## NiAl (space group Pm-3m), Cu on Ni's site, CsCl type structure, 108-site supercell
r2SCAN meta-GGA results
remark: not checked against measurements
site preference energy (by which it's more stable than Cu on Al's site, with the chemical potentials of the host's elements equally far below the pure elements'): 0.43 eV